(001) LiScSi2O6 pyroxene surface (C2/c), 7.5 Å thick by DFT-HSE06 -> computed smallest direct gap 4.185 eV
(110) Al2GeS surface (I-42d), 3.9 Å thick by DFT-r2SCAN -> electron affinity 3.60 eV
CoPtSe4 (P2/m), 2D sheet, 2 ML by rVV10 -> work function 5.57 eV
SrCr2As2 (I4/mmm), H_i^0, 25-atom simulation cell, with respect to the elemental phases by DFT-r2SCAN (remark: not the ground state) -> formation energy 0.20 eV
Rb2InBiBr6 (R3) by PET-MAD-S 1.6 (machine-learned potential) -> formation energy -1.43 eV/atom
TiNb2C2 (C2/c) by DFT-PBEsol -> elastic Debye temperature 568.0 K
PdZn5 (Amm2), (110) surface, 3.5 Å film by rev-vdW-DF2 (remark: doubtful: it includes the strain energy of another functional's geometry) -> surface energy 1.02 J/m2
(100) Cs2ZnSnTe4 surface (I-42m), 9.0 Å thick by DFT-HSE06 -> computed smallest direct gap 2.209 eV
SnSSe (F-43m) by DFT-HSE06 -> lattice constant a 10.68 Å, density 5.009 g/cm³, mean distance to the nearest neighbour 2.618 Å, shortest distance between two atoms 2.575 Å
Ta3WMn2, (101) film, about 12 Å thick ({310} on the underlying cubic axes) by HISS (remark: doubtful: the result may owe much to the strain of another method's geometry) -> work function 4.20 eV
TaVMoC2 (R3m), v_Mo^0, 35-atom simulation cell, with respect to the elemental phases by DFT-HSE06 (remark: doubtful: it includes the strain energy of another functional's geometry) -> formation energy 2.98 eV
Ir3Zn (P-6m2), V_Zn^0, 36-atom supercell by DFT-r2SCAN -> mean outward shift of the defect site's first shell of neighbours -0.046 Å, largest shift of a host atom 0.099 Å
(110) Ti3MoRh2 surface (P4/mmm), 4.4 Å thick by DFT-HSE06 (remark: doubtful) -> density of states within about 0.2 eV of the Fermi level 0.765 states/eV per atom
(001) epsilon-FeSi surface, 6.6 Å thick by DFT-PBEsol (remark: doubtful) -> work function 4.57 eV
BrCl (Cmcm), neutral Br-on-Cl antisite, 32-atom cell by GW (G₀W₀@r2SCAN) -> computed widest gap near the Fermi level 3.797 eV, computed gap between filled and empty levels 3.797 eV
Na3NbS2Se2 (Fmm2), V_Nb^0, 32-atom simulation cell, with respect to the elemental phases by DFT-PBEsol -> formation energy 4.06 eV
BeSnSb2, (110)-oriented film, thickness ≈ 11 Å, indices referred to the ordered cell, As substituted for the outermost Sb by DFT-r2SCAN -> electron affinity 4.66 eV
SrZrO3 (Pnma), Ta_Zr, site fraction 1/8 by DFT-PBEsol -> computed widest gap near the Fermi level 3.566 eV, computed gap between filled and empty levels 0.000 eV
SrNi6P2 (P4/mmm) by r2SCAN+rVV10 -> density of states within about 0.4 eV of the Fermi level 0.974 states/eV per atom, spin polarisation near the Fermi level -28.84 %, largest spin moment on one atom 0.789 μB
InGa3S4 (R3m), Zn_Ga (site 1 of 3), site fraction 1/12 by r2SCAN-L (remark: doubtful: it includes the strain energy of another functional's geometry) -> substitution energy 0.76 eV
HfZn3Ga3 (R-3m), Sn_Ga, site fraction 1/12 by DFT-PBEsol -> substitution energy 0.26 eV
BaSr5N3H3 (P31m) by DFT-PBEsol -> formation energy -0.65 eV/atom
CrRu3 (P63/mmc), (0001) surface, 6.3 Å film by MGGAC (remark: doubtful) -> work function 4.72 eV
Ba2Sr7 (P-3m1) by DFT-PBEsol -> density of states within about 0.2 eV of the Fermi level 1.274 states/eV per atom, shear modulus (Hill average) 6.64 GPa, Young's modulus (Hill average) 16.77 GPa, elastic constant C11 26.08 GPa, elastic constant C12 6.56 GPa, elastic constant C13 2.73 GPa
(11-20) CaPdSeO6 surface (P312), 7.5 Å thick by DFT-HSE06 -> ionization energy 7.45 eV
SnAsSe3 (P63mc) by DFT-r2SCAN (remark: doubtful: it includes the strain energy of another functional's geometry) -> formation energy -0.21 eV/atom
CdHgTe2, (001) film, about 12 Å thick (on the ordered crystal's own axes), with S for the outermost Te by DFT-PBEsol -> ionization energy 4.98 eV
TiPt2, (010) film, about 8 Å thick, with Ag for the outermost Pt by DFT-HSE06 -> computed band gap 0.00 eV
CaMgCu4Si2Se6Te2 (Cm) by DFT-r2SCAN -> hole mass (harmonic mean over directions) 0.614 m_e, energy of mixing from MgCu2SiSe3Te and CaCu2SiSe3Te in the Cm structure 13.17 meV/atom
ScZnVO4 (Imma), N_O (next to 2 Sc, 1 V and 1 Zn), site fraction 1/16 by DFT-r2SCAN -> lattice constant a 5.937 Å, lattice constant b 6.145 Å, lattice constant c 8.581 Å, mean distance from the doped site to its 4 nearest neighbours 2.020 Å, change in volume per atom 0.448 %
CdZn3Se2Te2 (P3m1) by SevenNet-0 (machine-learned potential) -> bulk modulus 44 GPa
V6Ge2P (P31m), neutral vanadium-on-germanium antisite, 27-atom supercell by OFR2 -> density of states within about 0.4 eV of the Fermi level 0.767 states/eV per atom